Calculated properties

## tetragonal MnTa2 (001) (I4/mmm), 4.8-Å-thick slab
MS-B86bl results
net magnetization: 0.22 μB/atom

## tetragonal SnCdTe2 (P4/mmm)
MACE-MPA-0 (machine-learned potential) results
bulk elastic modulus: 39 GPa

## monoclinic Zr3Hf2S7Se3 (Cm)
r2SCAN+rVV10 results
theoretical Eg (direct): 1.062 eV

## tetragonal Sc4CSe3 (I4/mmm)
r2SCAN+rVV10 results
formation energy from the elements: -1.57 eV per atom

## tetragonal Sn3Y5 (101) (I4/mcm), 10.8-Å-thick slab
r²SCAN results
average nearest-neighbor distance ⟨dNN⟩: 3.094 Å
film thickness (nucleus to nucleus): 9.481 Å
smallest interatomic separation: 2.999 Å

## tetragonal Ir4Y2Ge3Si (P-4m2), neutral Si vacancy, periodic cell with 40 atoms
r²SCAN results
average outward relaxation of the first-neighbor shell around the defect: 0.007 Å
maximum change in position of a host atom: 0.060 Å

## Ba2SnPbRh2Ge4 (Amm2)
PET-OMat-S (machine-learned potential) results
vt (polycrystal): 1.966 km/s
θD from the mean sound velocity: 226.7 K

## HfPt2Ag (P4/mmm), neutral C interstitial, 32-atom cell
mBEEF results
N(E) within ~0.4 eV of EF: 0.274 states/eV per atom

## tetragonal CuPt2W (P4/mmm)
SOGGA results
remark: doubtful: it includes the strain energy of another functional's geometry
formation energy from the elements: -0.27 eV per atom

## CaNbO3 (R3c), (11-20) surface, 11.1 Å film
r2SCAN+D3(BJ)-ATM results
E_vac − EF: 3.06 eV

## WC-type ruthenium monoboride
GGA-PBEsol results
cell volume per atom: 9.9 Å3/atom

## YAuBi2 (P4/mmm), neutral Y vacancy, 32-atom cell
r2SCAN+SOC results
N(E) within ~0.4 eV of EF: 0.450 states/eV per atom

## tetragonal Cu4Ni3Co (P-4m2), neutral Co antisite on the Ni site (next to 8 Cu and 4 Ni), vs. pure elements, 32 atoms/cell
r²SCAN results
defect formation enthalpy ΔHf: 0.19 eV

## trigonal Ga2Ni2ScLa (11-20) (P-3m1), 8.5-Å-thick slab
HSE results
theoretical Eg: 0.00 eV

## CoC4N2H4Cl2, neutral C vacancy in a sheet, periodic cell with 26 atoms
r2SCAN+rVV10 results
remark: doubtful
E_vac − E_CBM: 4.48 eV

## rhombohedral W4V9 (R-3m)
GGA-PBEsol results
N(E) within ~0.4 eV of EF: 0.877 states/eV per atom